Calculated properties

The band of the Si-O stretch of OH bonded to Si (4 modes per cell) at the reacting site after the step O-H* + MoO2Cl2 → O-MoO2Cl* + HCl on OH-modified Si(111) with one Si–OH bond at every surface Si atom (cell covering 1.2 square nanometres) was studied in r2SCAN+rVV10 (remark: an idealized termination; the product may have lower forms), where its harmonic wavenumber (intensity-weighted mean) equals 819 cm-1 and its harmonic wavenumber with D in place of H equals 830 cm-1.

Within r2SCAN on r2SCAN+rVV10 geometries, one triplet O2 molecule in MgAl2O4 in non-crystalline form (at the bottleneck of one simulation cell, centered 1.03 Å from the nearest atom of the unperturbed glass, shortest guest–host contact O···Al 1.90 Å) (remark: not checked against measurements; a learned potential made the glass; bonds of the glass change; the search can miss sites where the gas takes an electron or reacts; for the intact gas, which may also react with the glass; the gas reacts beyond the saddle; the barrier is only a lower bound for its path; the gas is partly an ion, which semilocal DFT favours; some of the gas's spin passes to the glass; a lower path may be missing) is found to have a barrier to permeation (highest point of the easiest path through the glass, relative to the free gas) of 3.45 eV and a barrier to diffusion (highest point of the easiest path through the glass, relative to the lowest site) of 2.50 eV.

Within DD-PBE0 on HSE06 geometries, a complex of substitutional N on the O site and an O vacancy in cubic Y2O3 (+2 charge state, S = 1/2, symmetry close to C1) is found to have a net spin on all the N atoms of 0.88 electrons, a net spin on all the O atoms of 0.09 electrons and a net spin on all the Y atoms of 0.04 electrons.

the reaction Ni(Me-amd)2* → Ni(CH3NC(CH3)NCH2)(Me-amd)* + H* on Ni/Si-terminated NiSi(111) precovered with 2.6 N(CH3)2 per nm² (1.54 nm² cell, Me-amd: N,N'-dimethylacetamidinate) was studied in optB88-vdW//rev-vdW-DF2 (remark: the same calculation in rev-vdW-DF2 missed its lab check on clean surfaces' barriers; the surface itself rearranges; a bond is so stretched that an adsorbate may be little more than its pieces; the layer rearranges into a higher form than its reference, and a lower one may exist; only an estimate, as no saddle converged), where its activation barrier from the adsorbed reactant equals 1.37 eV.